| Crystal | Space group | Functional | Fermi-level density of states [per eV per atom] |
|---|---|---|---|
| tetragonal Sc2ZrAl | I4/mmm, #139 | r2SCAN meta-GGA | 1.06 |
| monoclinic Zn2InGa6 | C2/m, #12 | r2SCAN meta-GGA | 0.36 |
| monoclinic NaSr2OsO6 | P21/c, #14 | r2SCAN meta-GGA | 0.20 |
| TiV | Pm | r2SCAN meta-GGA | 0.92 |
| rhombohedral Tl3MnO6 | R-3, #148 | r2SCAN meta-GGA | 0.18 |
| TaNi4Al5 | P4/mmm | r2SCAN meta-GGA | 0.36 |
| tetragonal PuPd2Au4 | I4/mmm, #139 | r2SCAN meta-GGA | 0.67 |
| cubic YTiFe4 | F-43m, #216 | r2SCAN meta-GGA | 0.36 |
| hexagonal ZrRuAs | P-62m, #189 | r2SCAN meta-GGA | 0.79 |
| monoclinic LaRhAl11 | C2/m, #12 | r2SCAN meta-GGA | 0.37 |
| tetragonal Mg5AgIn4 | P4/mmm, #123 | r2SCAN meta-GGA | 0.38 |
| Ca4Cu3Sb8 | P-4m2 | r2SCAN+rVV10 | 0.48 |
| rhombohedral La11Ru3C18 | R-3, #148 | r2SCAN meta-GGA | 0.34 |
| tetragonal MgNiRh4Al2 | P4/mmm, #123 | r2SCAN meta-GGA | 0.28 |
| orthorhombic Y3Zn3Sn2 | Cmcm, #63 | r2SCAN meta-GGA | 0.43 |
| tetragonal Mg5In4Bi | P4/mmm, #123 | r2SCAN meta-GGA | 0.41 |
| rhombohedral BaRhZn2 | R-3m, #166 | r2SCAN meta-GGA | 0.47 |
| monoclinic Ba4GdPt3O12 | C2/m, #12 | r2SCAN meta-GGA | 0.38 |
| Cs3RbCa2F9 | P-3m1 | r2SCAN meta-GGA | 0.93 |
| monoclinic MnFe2Zn6 | C2/m, #12 | r2SCAN meta-GGA | 0.32 |
| Mg4Ag5In | P4/mmm | r2SCAN meta-GGA | 0.27 |
| monoclinic TiV3Ga2 | C2/m, #12 | r2SCAN meta-GGA | 0.49 |
| tetragonal Y8AgGe5 | I-4, #82 | r2SCAN meta-GGA | 0.51 |
| tetragonal Hf4Mn3Ru | P4/mmm, #123 | r2SCAN meta-GGA | 0.61 |